Calculated properties

crystal, symmetry, system, method, remark, result
adsorbate-free Co (0001) facet, -, "C atom (bonded to 2 H and 2 C; one of 2 alike) of intact adsorbed BuSH, at a coverage of 1.19/nm²", RPBE ΔSCF on r2SCAN+rVV10 geometries, "not checked against measurements; at best metastable, as a reacted form is lower; the hole is probably overscreened in this small cell", "core-level C 1s binding-energy shift (relative to C bonded to 2 H and 2 C in gaseous BuSH, the lower in binding energy of 2 such, after adding the adsorbate-free surface's work function) -0.77 eV"
α-Al2O3(0001) fluorinated with 15.3 bridging F per nm², -, "recoil ejection of F from the surface, 50° off-normal (outward) kick at a random open azimuth to the topmost F with 2 F-Al bonds to the surface, 13.18 eV, one trajectory, 1.37 nm² cell, 0 K", r2SCAN molecular dynamics, -, change in potential energy ΔU at t = 7.28 fs 2.90 eV; change in potential energy ΔU at t = 15.13 fs 5.83 eV; change in potential energy ΔU at t = 23.52 fs 6.62 eV; change in potential energy ΔU at t = 31.73 fs 7.87 eV; change in potential energy ΔU at t = 42.78 fs 9.46 eV; change in potential energy ΔU at t = 53.5 fs 10.21 eV
amorphous Ga-Zn mixed oxide with a molar Ga-to-Zn ratio of 5:1, -, "O atom (neighbours Ga at 1.85 Å (which has 4 O), Ga at 1.86 Å (4 O), Ga at 2.04 Å (5 O)), pristine, quenched model 7, 1 eV broadening, energies calibrated against the measured ZnO peak", LAK with a full core hole on r2SCAN geometries, not checked against measurements; a learned potential made the glass, "O K-edge XANES peak height (absolute cross section, peak 1 of 3) 1.21 Mb; O K-edge XAS peak cross-section (peak 2 of 3) 0.88 Mb; O K-edge NEXAFS cross section at the 3rd of 3 maxima 0.46 Mb"
hydroxylated (101) face of α-cristobalite SiO2 with 4.9 OH nm⁻² present as single silanols, -, "band of the O-H stretch of hydrogen-bonded OH bonded to Hf and Si (one mode per cell) at the reacting site before the step O-HfI3* + H2O → O-HfI2(OH)* + HI (earlier: HfI4 binds at O-H and loses I as HI), computational cell 1.6 nm² in area", r2SCAN+rVV10, -, mean length of the bonds involved in the stretch 0.980 Å; bond-projected interatomic force constant in Cartesian coordinates 41.9 eV/Å²; dHB(H···O) 2.10 Å
zincblende CdTe, -, "point defect V(Te), charge 0, atom: Cd with 3 Te at 2.76 to 2.77 Å, 3.4 Å from the defect", r2SCAN ΔSCF, "such values missed their lab check, which had only other elements", Cd 3d binding energy shift with respect to the pristine bulk 0.46 eV; initial-state Cd 3d binding-energy shift with respect to the pristine crystal 0.41 eV; final-state term of the Cd 3d CLS (referenced to the defect-free bulk) 0.05 eV
4H-SiC, -, "Mg(Si)-F(i) complex, 4H polytype, charge +1, C1 but nearly Cs symmetry, local vibrational mode: the 2nd highest of 5, mostly of atoms other than the defect's F and Mg, in a phonon gap", PBEsol at r2SCAN's lattice, "its lab check passed, but had no case like this; the ground state's spin is unsure", harmonic vibrational frequency 678 cm-1
HfO2, Pca21, "La on Hf's site, charge 0, spin 1/2, about C1 symmetry, nucleus: O with 3 Hf at 2.04 to 2.14 Å, 4.55 Å from the atom with the most spin", r2SCAN on HSE06 geometries, "a lower, rearranged state exists; the electron may be partly the host's own", ¹⁷O quadrupolar coupling constant CQ 1.34 MHz; net unpaired spin inside the atomic Voronoi polyhedron 0.027 electrons
Au(111)/w-Ga0.67Sc0.33N(0001)/Au(111) capacitor in short circuit, -, "8 cation layers thick, ordered alloy with minority cations in zigzag chains, fcc Au strained to match the film, abrupt interfaces, single domain", r2SCAN+rVV10, not checked against measurements, out-of-plane electric field in the film (negative when opposite to the polarization) -3.1 MV/cm
the reaction MoCl* → Mo* + Cl* on Si-terminated Mo3Si(110) precovered with 5.9 Si per nm², -, 1.35 nm² cell, harmonic transition-state theory on optB88-vdW//rev-vdW-DF2, the same calculation in rev-vdW-DF2 missed its lab check on clean surfaces' barriers; the surface itself rearranges, log10 of the rate constant of the forward reaction in s⁻¹ at 200 °C 9.4; log10 of the rate constant of the forward reaction in s⁻¹ at 300 °C 9.9; log10 of the rate constant of the forward reaction in s⁻¹ at 400 °C 10.2
*Zn(C2H5)2Cl → *Zn(C2H5)2 + *Cl over W(110), -, -, harmonic transition-state theory on optB88-vdW//rev-vdW-DF2, "the same calculation in rev-vdW-DF2 missed its lab check on barriers; a bond is so stretched that an adsorbate may be little more than its pieces; no saddle, as the path falls straight to the products", log10 of the rate constant of the forward reaction in s⁻¹ at 200 °C 13.0; log10 of the rate constant of the forward reaction in s⁻¹ at 300 °C 12.9; log10 of the rate constant of the forward reaction in s⁻¹ at 400 °C 12.8
amorphous Y2Si2O7, -, "one Ar atom, at one cell's bottleneck, in a ring of 4 Y, 2 Si and 6 O atoms, centred 1.83 Å from the nearest atom of the undisturbed glass, closest contact Ar to O 2.56 Å", rev-vdW-DF2 on r2SCAN+rVV10 geometries, "not checked against measurements; a learned potential made the glass; bonds of the glass change; one of the path's saddles is unconfirmed, so the barrier may be too low", "ETS − E_gas for permeation (TS: highest point of the easiest path through the glass, gas: free-gas reference state) 3.70 eV; migration barrier from the lowest-energy site to the highest saddle point on the most favorable path through the glass 3.00 eV"
antipolar orthorhombic (Pbca) ZrO2 with K on 6.25% of the cation sites and compensating vacancies on 4.69% of the O sites, -, "stress-free, one quasi-random Zr30K2O61 cell", r2SCAN+rVV10, not checked against measurements; a more distorted form of the stress-free polar phase is lower, total energy difference with respect to the polar Pca2_1 polymorph -23.2 meV per formula unit
V_O+NH near the interface of amorphous HfO2 on amorphous InGaZn4O7, -, at a depth of 0.2 Å in amorphous HfO2 from interface 1, HSE06 hybrid DFT, one site in one model; the passivant doesn't stay bonded at the defect; the defect moves or rebonds away from this site, integrated spin density in charge state +6 0.00 μ_B
bixbyite In2O3, Ia-3, "interstitial O, charge -2, C3 symmetry, local vibrational mode: the 2nd highest of 3, mostly of atoms other than the defect's O", r2SCAN meta-GGA, -, "kinetic-energy weight of the mode on the O neighbor 2.56 Å from the defect's O that ranks first of 3 such atoms 0.24; fraction of the mode's kinetic energy on the 2nd-highest of the 3 O atoms 2.56 Å from the defect's O 0.24; squared mass-weighted eigenvector weight on an O at 2.56 Å from the defect's O, 3rd largest of the 3 O atoms at that distance 0.20; squared amplitude of the normalized mass-weighted eigenvector on a nearby O atom (larger value of 2 such atoms) 0.05; modal KE fraction (nearby O, lower value of 2) 0.04; fractional contribution of the defect's oxygen atom to the kinetic energy of the mode 0.02"
zincblende ZnTe, -, point defect As(i), DD-RSH-CAM, "a lower state may be missing; spin-orbit coupling matters here, and is left out; a charge may not be stable; this method missed its lab check", (3+/+) transition level above the valence band 0.13 eV; (3+/+) transition level below the conduction band 2.68 eV
cubic GaP, -, "Cd(Ga)-Mg(Ga) complex, ground-state configuration in each charge state", HSE06 hybrid DFT, the pair may not be bound; not checked against measurements, (-/2-) double acceptor level above the valence band 0.49 eV; rate of change with pressure of ET − EV for the (-1/-2) level 2 meV/GPa; pressure coefficient of EC − ε(-1/-2) -23 meV/GPa
an O vacancy near the interface of amorphous SiO2 on monolayer MoS2, -, "2.5 Å into the amorphous SiO2 from interface 1, total charge 0, reaction: Si-Si + NH3 → Si-NH2 + H-Si", HSE06+D3(BJ), one path at one site in one model; not checked against measurements, initial-state energy relative to the isolated neutral site and gas-phase NH3 -1.04 eV; saddle-point energy relative to the neutral site and NH3 at infinite separation 0.34 eV; EFS relative to neutral site + NH3(g) -2.36 eV
gaseous SiCl3(OSiMe3), -, name: trichloro(trimethylsiloxy)silane, binary-encounter-Bethe (BEB) theory on Hartree-Fock orbitals with an ωB97M-V threshold, this method missed its lab check, maximum total electron-impact ionization cross section 23.7 Å²
wurtzite GaN, P63mc, "Tc on Ga's site, charge +1, spin 1/2, about Cs symmetry, nucleus: Ga with 4 N at 1.92 to 2.01 Å, 3.12 Å from the atom with the most spin", HSE06 hybrid DFT, -, ⁶⁹Ga quadrupole coupling constant 23.0 MHz; quadrupolar asymmetry parameter ηQ 0.29; net unpaired spin inside the atomic Voronoi polyhedron 0.012 electrons; atomic s spin population ρs (PAW sphere) 0.004 electrons; l = 1 component of the spin population in the atom's PAW sphere 0.009 electrons; d-orbital spin population in the atom's PAW sphere 0.002 electrons
Ru(0001) with a quarter monolayer of atomic oxygen adsorbed at hcp hollows in a (2×2) arrangement, -, "C atom (bonded to H and 2 C; one of 3 alike) of intact adsorbed pyridine, at a coverage of 0.99/nm²", RPBE ΔSCF on r2SCAN+rVV10 geometries, not checked against measurements, "core-level C 1s binding-energy shift (relative to C bonded to H and 2 C in gaseous pyridine, a mean over 3 such atoms, after adding the adsorbate-free surface's work function) -1.02 eV"
"third transition state (TS3) in the aqueous cleavage of the Si-O bond of SiF3-OSiH3, a cluster model of SiO2, by F⁻", -, "1 further explicit water, etchant at 1 mol/L, associative path; at this point: H transfer", ωB97M-V/SMD//B3LYP-D4, -, Si–O(leaving group) Wiberg bond index 0.36; intrinsic atomic orbital (IAO) charge on the Si center 2.00 e; partial charge on the leaving oxygen from intrinsic atomic orbital analysis -0.93 e
borosilicate glass with an atomic ratio B:Si = 4:15 (modeled as Si30B8O72), -, "reaction B-O + H2 → B-H + H-O of one molecule with one B-O bond, for cleavage of an individual 1.37 Å B–O bond chosen for a low-lying transition state, target B bearing 3 O, departing O shared by 1 B and 1 Si, bridging angle 125°", r2SCAN+rVV10, the glass is a bond-switching model; the attacked bond doesn't fully break, calculated Γ-point band gap of the cell at the transition state 6.23 eV; calculated zone-centre energy gap of the cell at the product geometry 5.66 eV
YAG (Y3Al5O12), Ia-3d, "point defect Fe(Al), Wyckoff position 24d, coordinated by 4 O at an average distance of 1.77 Å", r2SCAN with HSE06 band edges, such peaks were too low in GaN; this method missed its lab check on levels, emission peak energy for radiative hole capture in charge state -1 3.40 eV
bare (111)-oriented Rh, -, "band of the umbrella of CH3 bonded to N (2 modes per cell) at the reacting site before the step NMe2* + H* → HNMe2 (earlier: HNMe2 dissociates at a bond to H), computational cell 1.0 nm² in area", DFT (PBEsol), not checked against measurements, "infrared intensity I⊥ (per cell, field perpendicular to the surface plane) 4.4 km/mol"